Calculated properties

At the DFT (r2SCAN) level, Ni3Pt2 (P-1) shows a calculated band gap of 0.0 eV.

According to r²SCAN+rVV10, HfCs2Te3 (Cmcm, orthorhombic) has a calculated band gap of 1.2 eV.

At the hybrid DFT (HSE06) level, MgAcSrAsO6 (P4/nmm, tetragonal) shows a calculated band gap of 4.7 eV.

According to hybrid DFT (HSE06), Pb3O4 (P42/mbc) has a calculated band gap of 2.1 eV. Measurements on it find a band gap of 2.14 eV (red lead).